First-principles data

Task: estimate the GGA-PBEsol result for a neutral vacancy on the Fe sublattice (VFe) (next to 2 Fe, 6 Ga and 3 Mo) in MoFeGa (P6̄2m) (27-atom cell, from the pure elements).
Answer: defect formation energy 1.50 eV

Task: estimate the PBEsol+DMFT result for Br substituting for Se (BrSe) in NbSn₄S₈Se₂ (P3̄m1) (1 in 6).
Answer: largest lasting moment of a d shell in the paramagnet 0.357 μB and largest instantaneous moment of a d shell 1.698 μB

Task: estimate the GGA-PBEsol result for Cu substituting for Ag (CuAg) in TaCo₄Ag (F4̄3m) (1 in 4).
Answer: density of states within about 0.4 eV of the Fermi level 1.277 states/eV per atom, spin polarisation near the Fermi level -45.32 % and largest spin moment on one atom 0.928 μB

Q: What does r²SCAN give for the (110) surface of YAuCuIn (F-43m) (7.1 Å film)?
A: The computed band gap is 0.00 eV.